Computed values

clean InP(110), reaction InCl(g) → InCl* (adsorption of a growth species), 1.47 nm² cell by r2SCAN+rVV10 (remark: not checked against measurements) -> binding energy of the adsorbate (negative if bound) -1.68 eV
clean InSb(110), reaction InCH3(g) → InCH3* (adsorption of a growth species), 1.80 nm² cell by r2SCAN+rVV10 (remark: not checked against measurements) -> energy of adsorption (negative when energetically favourable) -1.68 eV
atomic Cl on the Si-terminated TaSi2(10-12) surface, 1.0 Cl atoms/nm², most stable site by rev-vdW-DF2 (remark: this method missed its lab check on pure metals; a host atom moved far off its site) -> adsorption energy of Cl referenced to gaseous HCl minus ½ H2, negative if exothermic -1.37 eV
surface-bound atomic hydrogen on ruthenium (10-11), 1.5 H atoms/nm², most stable site by rev-vdW-DF2 (remark: this method missed its lab check on pure metals) -> adsorption energy of H relative to ½ H2(g) (negative = exothermic) -0.62 eV
atomic F on the Mo/Si-terminated tetragonal MoSi2(110) surface, 1.9 F atoms/nm², most stable site by RPBE on rescaled rev-vdW-DF2 geometries (remark: the same calculation in rev-vdW-DF2 missed its lab check on pure metals) -> adsorption energy of F referenced to gaseous HF minus ½ H2, negative if exothermic -0.81 eV
atomic B on the Si-terminated PtSi(011) surface, axes b < a < c, 1.3 B atoms/nm², most stable site by RPBE on rescaled rev-vdW-DF2 geometries (remark: the same calculation in rev-vdW-DF2 missed its lab check on pure metals; metastable, as a structure with a displaced host atom lies lower) -> binding energy of B to the surface with respect to gaseous BH3 minus 3/2 H2 (negative when exothermic) 0.54 eV
clean (110)-oriented GaAs surface, reaction InCH3(g) → InCH3* (adsorption of a growth species), 1.35 nm² cell by HSE06-D3(BJ)//r2SCAN+rVV10 (remark: not checked against measurements) -> energy of adsorption (negative when energetically favourable) -2.01 eV
surface-bound atomic hydrogen on tungsten (100), 1.2 H atoms/nm², most stable site by RPBE on rescaled rev-vdW-DF2 geometries (remark: the same calculation in rev-vdW-DF2 missed its lab check on pure metals) -> adsorption energy of H relative to ½ H2(g) (negative = exothermic) -0.80 eV
clean (110)-oriented AlSb surface, reaction GaCH3(g) → GaCH3* (adsorption of a growth species), 1.61 nm² cell by r2SCAN+rVV10 (remark: not checked against measurements) -> energy of adsorption (negative when energetically favourable) -1.85 eV
surface-bound atomic fluorine on molybdenum (111), 1.9 F atoms/nm², most stable site by rev-vdW-DF2 (remark: this method missed its lab check on pure metals) -> adsorption energy of F referenced to gaseous HF minus ½ H2, negative if exothermic -1.54 eV
S adatom on the mixed Ni/Si-terminated NiSi(010) surface, axes b < a < c, 1.7 S atoms/nm², most stable site by rev-vdW-DF2 (remark: this method missed its lab check on pure metals) -> ΔE_S = E(S*) − E(*) − [E(H2S, gas) − E(H2, gas)] -1.91 eV
one Ne atom on free-standing monolayer 1H-MoSe2 with one Se vacancy in the upper face by rev-vdW-DF2 on r2SCAN+rVV10 geometries (remark: r2SCAN+rVV10 missed its lab check on the few such cases measured) -> upper-side physisorption binding energy, negative if binding is favourable -0.053 eV
one Ar atom on free-standing monolayer h-BN with a 16-atom hole (four rings, fused as in pyrene) whose 10 rim atoms each carry one H, the relaxed defect's two sides differ, and one is called the upper by r2SCAN+rVV10 (remark: r2SCAN+rVV10 missed its lab check on the few such cases measured) -> adsorption energy (in its physisorption well on the way in from above, negative if bound) -0.123 eV
surface-bound atomic nitrogen on niobium (110), 1.6 N atoms/nm², most stable site by rev-vdW-DF2 (remark: this method missed its lab check on pure metals) -> binding energy of N to the surface with respect to gaseous NH3 minus 3/2 H2 (negative when exothermic) -1.87 eV
one O2 molecule on free-standing graphene with a divacancy by r2SCAN+rVV10 (remark: r2SCAN+rVV10 missed its lab check on the few such cases measured; the molecule can also react with the sheet) -> physisorption energy (negative if bound) -0.136 eV